{"compound": "face-centered cubic gold", "system": "pressurized to 2 GPa", "method": "r²SCAN", "calculated VBM–CBM gap [eV]": 0.00, "experimental value": "Au (Fm-3m) at ambient pressure: band gap 0 eV (a metal, no gap)"}